Computed values

crystal	space group	system	method	remark	result	observed
Hf1 O6 Sr2 Zr1	I4/m, no. 87	-	LDA	doubtful	hole mass (harmonic mean over directions) 0.769 m_e	-
Ge3 N8 Zr3	C2, no. 5	biaxially strained by +1% in the (100) plane	LDA	-	hole mass (harmonic mean over directions) 1.007 m_e	-
Nb2 Pd3 Se8	Pbam, no. 55	biaxially strained by -3.6% in the (010) plane	PBE	doubtful: the gap is so narrow that the bands may be inverted	hole mass (harmonic mean over directions) 0.979 m_e	-
Li2HfWO6	R3	on the lattice of Li2TiWO6	mBJ	doubtful	hole mass (harmonic mean over directions) 2.683 m_e	-
Mg1 O5 Sn4	R3m, no. 160	-	PBE	-	hole mass (harmonic mean over directions) 4.328 m_e	-
InB7N8	Cmm2	at 8 GPa	GFN1-xTB (tight binding)	doubtful	hole mass (harmonic mean over directions) 0.804 m_e	-
HfSn3O8	C222	-2.25% biaxial strain in the (001) plane, other dimensions held	r2SCAN	doubtful	hole mass (harmonic mean over directions) 2.379 m_e	-
O9 Pb3 Ti1 Zr2	Amm2, no. 38	at 2 GPa	PBE	-	hole mass (harmonic mean over directions) 0.577 m_e	-
H2 Na5 P6 Sb5	Cm, no. 8	shear strain of +3% between the [100] and [010] directions	PBE	-	hole mass (harmonic mean over directions) 0.726 m_e; energy relative to the unstrained cell 0.742 meV/atom; shear stress 0.333 GPa	-
SiS2-type BeCl2	-	ε_biax = +2% in the (100) plane, all other strains zero	r2SCAN+D3(BJ)	-	hole mass (harmonic mean over directions) 2.954 m_e; energy relative to the unstrained cell 2.658 meV/atom; mean in-plane stress, positive in tension 0.940 GPa	-
MgCdZnO3	Cm	+1% biaxial strain in the (001) plane	PBEsol	doubtful	hole mass (harmonic mean over directions) 0.603 m_e	-
In2GaAlN4	Pm	-	LDA	-	hole mass (harmonic mean over directions) 0.300 m_e	-
ordered Ga0.4Al0.6Sb	I-4m2, no. 119	at 6 GPa	TPSS	-	hole mass (harmonic mean over directions) 0.182 m_e	-
B1 In2 N5 Sc2	Cm, no. 8	-	PBE	doubtful	hole mass (harmonic mean over directions) 0.727 m_e	-
K2SnCl6	Fm-3m	+2.4% uniaxial strain along [110], other dimensions held	PW91	doubtful	hole mass (harmonic mean over directions) 1.698 m_e	-
zinc-blende GaP	-	-	WC	-	hole mass (harmonic mean over directions) 0.201 m_e	hole mass 0.6 m_e (weighted average)